Computed values

Ba$_{2}$SrO$_{3}$ [Fddd, no. 70], chlorine-on-oxygen substitution (site 1 of 2), substitution level 1/12 by r2SCAN (remark: doubtful) → substitutional energy 2.13 eV